First-principles data

| Formula | Symmetry | Case | expt. | Method | Remark | Result |
|---|---|---|---|---|---|---|
| wurtzite cadmium oxide(11$\bar{2}$0) surface | P6$_{3}$mc | 3.6 Å thick film | CdO (Fm-3m): mean surface energy 0.5 J/m² (rough surface enthalpy from heat of dissolution of powder, heat of solution calorimetry) | PBE+D3 | doubtful: it includes the strain energy of another functional's geometry | surface energy 0.93 J/m² |
| ZnNiAs$_{2}$Te$_{2}$(100) surface | Pmn2$_{1}$ | 6.5 Å thick film | - | DFT-PBEsol | - | surface energy 0.43 J/m² |
| cotunnite-type calcium hydride(010) surface | Pnma | 7.1 Å thick film | - | HSE06@PBE | - | calculated band gap 4.34 eV |
| Y3ScCu4 | Im-3m | neutral Sc vacancy, 32-atom cell, from the pure elements | - | DFT-PBE | - | formation energy 1.78 eV |